First-principles data

| formula | case | method | remark | result |
|---|---|---|---|---|
| OH adsorbed on Rh(211) precovered with 2.8 CH2CHCH2 per nm² | 1.07 nm² cell | r2SCAN+rVV10//rev-vdW-DF2 | the same calculation in rev-vdW-DF2 missed its lab check on clean surfaces; the slab's lower magnetic state isn't used | formation energy (reference species: H2O(g), H2(g)) -0.37 eV; adsorption energy penalty vs. the clean surface (positive = weaker binding) 0.33 eV |
| additional He atom in a-Ti42Si8N50 | in one cell, at the most stable site, with nearby atoms N 2.40, N 2.48, N 2.53, N 2.60, N 2.65, Ti 2.66, Ti 2.89, Ti 3.03, Ti 3.18, Ti 3.19, Ti 3.20, Ti 3.26 Å away | r2SCAN | a learned potential made the glass | He vibrational frequency (frozen host, lowest of three modes) 190 cm-1; frozen-host He vibrational frequency ν2 (second of three in ascending order) 322 cm-1; highest of the three local vibrational mode (LVM) frequencies of He in the frozen host 459 cm-1 |
| interstitial H in amorphous In-Hf-O with an In/Hf atomic ratio of 5/1 | - | HISS | a learned potential made the glass; not checked against measurements; leaves out levels buried in the valence band; some of its traps are shallow in r2SCAN, and may ionise in a larger cell | σ over sites of the occupied KS defect-level energy (q = -1, OH beside two trapped electrons) 0.40 eV |
| substitutional Zr on the Ta site 0.6 Å below the N-terminated ε-TaN(10-11) surface | - | rev-vdW-DF2 | - | vertical offset of Zr above the highest atoms of the clean substrate -0.39 angstrom; distance of Zr from the ideal lattice position 0.18 angstrom; d_min(Zr–N) 2.06 angstrom; d_min(Zr–Ta) 2.95 angstrom; Bader charge on Zr 1.71 e; largest atomic displacement in the host lattice 0.09 angstrom |